First-principles data

## a-SiO2 with 4.1 surface OH sites per nm², band of the bend of OH bonded to Si (the 2nd highest in wavenumber of 3 such; one mode per cell) at the reacting site before the step O-H* + SiH3(NiPr2) → O-SiH3* + HNiPr2, 1.5 nm² cell
r²SCAN+rVV10 results
remark: not checked against measurements; one small patch, and a learned potential made the glass
infrared intensity (per cell, field normal to the surface): 13 km/mol